At the r2SCAN level, Be on Ta's site in Ta2C (P-3m1) shows a partial charge on beryllium from Bader analysis of 1.27 e, a Be magnetic moment of 0 μ_B, a defect relaxation volume of -4.3 Å^3 and a minimum Be-C distance of 2.12 Å. According to rev-vdW-DF2//r²SCAN+rVV10, the reaction O-H* + Ta(NMe2)5 → O-Ta(NMe2)4* + HNMe2 (first ligand exchange) on hydroxylated monoclinic ZrO2(-111) surface bearing 4.5 bridging OH per nm² (computational cell spanning 1.33 nm^2) (remark: r2SCAN+rVV10 missed its lab check on barriers) has an activation energy Ea measured from the adsorbed state of 0.23 eV, a ΔE‡ relative to separated reactants of -0.99 eV and an activation barrier for the reverse reaction, starting from the adsorbed products of 1.06 eV. According to r²SCAN on r²SCAN+rVV10 geometries, reacted ZrCl4 (split into Cl3F2Zr (with F2 from the slab, on O and Zn) and Cl (on Zn)) on fluorinated wurtzite ZnO(10-10), with 11.9 F per nm² (coverage 0.75 per nm²) (remark: the surface is metastable, as it has a lower form; other products may be lower) has an adsorbate-induced vacuum level shift relative to the adsorbate-free surface of -0.19 eV. At the r2SCAN level, Cl on O's site next to N on O's site in Cu2O (Pn-3m) (charge 0) shows a Bader charge on a single Cu atom at 1.0 Å from the defect centre of 0.45 e, a Bader charge on a single O atom at 2.3 Å from the defect centre of -1.09 e, a Bader charge on a single Cu atom at 2.3 Å from the defect centre of 0.48 e, a Bader charge on a single Cu atom at 2.4 Å from the defect centre of 0.47 e, a Bader charge on a single Cu atom at 2.5 Å from the defect centre of 0.52 e and a mean Bader charge on 2 Cu atoms at 3.1 Å from the defect centre of 0.53 e.